Computed values

According to PBEsol on r2SCAN geometries, Os substituting for Ru at the (111) coherent twin boundary in ruthenium (Ru) (Fm-3m) (remark: not checked against measurements) has a segregation energy at the site closest to the fault plane (negative = bound) of -0.013 eV.

At the RPBE on r2SCAN geometries level, O on Si's site at the stacking fault on (001) in TiSi2 (Fddd) (with a shift of 1/4[110], axes b < a < c) (remark: not checked against measurements; the reference site may not be converged; a lower structure may be missing) shows a segregation energy at the site closest to the fault plane (negative = bound) of -0.192 eV.